the (11-20) FePtNi surface (space group P3m1, #156) (5.3 Å thick film) was studied in EAM (force field), where its surface energy σ equals 2.46 J/m².
The (010) surface of Na6ZnGe2 (space group C2/m) (10.4 Å film) was studied in r²SCAN+D3(BJ) (remark: doubtful: it includes the strain energy of another functional's geometry), where its surface energy σ equals 0.58 J/m².